First-principles data

Within PBEsol ΔSCF on r2SCAN+rVV10 geometries, an O atom (bonded to H and C; donating an H bond to O) of intact adsorbed hexafluoroacetylacetone (enol) on a-Al2O3 functionalized with OH at 7.2 groups/nm² (coverage 0.90 per nm²) (remark: its lab check passed, but had no case like this; one small patch, and a learned potential made the glass; the surface is metastable, as it has a lower form) is found to have an E_B(O 1s) (adsorbate-free surface E_vac = 0, calibrated to one experimental line) of 538.76 eV and an O 1s binding energy shift relative to the substrate peak of 2.72 eV. A surface O atom (bonded to H and Si, and to Hf of the adsorbate; level with the adsorbate-free surface's top heavy atom) beside the adsorbed product of the step Hf-O-H* + SiH(NMe2)3 → Hf-O-SiH(NMe2)2* + HNMe2 (earlier: HfCl4 binds at O-H and loses Cl as HCl, then H2O replaces the grafted group's Cl with OH, releasing HCl (three times)) on silanol-terminated SiO2 (α-cristobalite, (101) face) with 4.9 single ≡Si–OH sites per nm² (coverage 0.61 per nm²) was studied in PBEsol ΔSCF on r2SCAN+rVV10 geometries (remark: its lab check passed, but had no case like this; the product may have lower forms), where its E_B(O 1s) (adsorbate-free surface E_vac = 0, calibrated to one experimental line) equals 539.39 eV and its O 1s binding energy shift relative to the substrate peak equals 1.44 eV. A surface O atom (bonded to Hf, and to Ta of the adsorbate; accepting an H bond from O; 0.1 Å below the adsorbate-free surface's top heavy atom) beside intact adsorbed TaCl5 on amorphous HfO2 with 6.7 OH per nm² (coverage 0.84 per nm²) was studied in HSE06 ΔSCF on r2SCAN+rVV10 geometries (remark: its lab check passed, but had no case like this; one small patch, and a learned potential made the glass; a bond of the surface opens), where its E_B(O 1s) (adsorbate-free surface E_vac = 0, calibrated to one experimental line) equals 535.05 eV and its O 1s binding energy shift relative to the substrate peak equals 0.70 eV.